Calculated properties

Task: estimate the r2SCAN with the coupling to phonons result for Zr2Al [I4/mcm, tetragonal].
Answer: linear specific heat coefficient at the r2SCAN level 9.92 mJ/(mol K²)

Task: estimate the r2SCAN with the coupling to phonons result for CuIn [P6/mmm, hexagonal].
Answer: linear specific heat coefficient at the r2SCAN level 1.97 mJ/(mol K²)